ordered Si0.5Ge0.5O2 in No. 20 by PBE (remark: doubtful: it includes the strain energy of another functional's geometry) -> enthalpy of mixing ΔH_mix from the P41212 end members SiO2 and GeO2 14.31 meV/atom
ordered WGe0.5Si1.5 in No. 99, (110) facet, 6.9 Å thick film by PBE -> electron work function 4.3 eV
zinc-blende Si0.5Ge0.5, (110) facet, H-terminated 9.8 Å slab by PBEsol -> ionisation energy 4.5 eV
TaNbCo6 in Fm-3m, neutral Ta-on-Co antisite, 32-atom cell by PBEsol -> mean outward NN displacement Δr around the defect 0.066 angstrom, maximum host-atom displacement Δr_max 0.144 angstrom